First-principles data

Within SCAN+rVV10, 1T-PdS₂ is found to have a D(E) averaged from about 0.4 eV below to about 0.4 eV above EF of 0.274 states/eV per atom.